| Compound | Symmetry | Functional | Remark | Energy of mixing ΔE_mix (reference states: HfCu and HfAg, both in space group P4/nmm) [meV/atom] |
|---|---|---|---|---|
| Hf2CuAg | Cmm2 | optB88-vdW | doubtful: it includes the strain energy of another functional's geometry | 13.89 |
| orthorhombic Hf₆CuAg₅ | Cmm2 | DFT (LDA) | doubtful: it includes the strain energy of another functional's geometry | 14.73 |
| orthorhombic Hf₃Cu₂Ag | Cmm2 | r2SCAN+rVV10+SOC | doubtful: it includes the strain energy of another functional's geometry | 21.23 |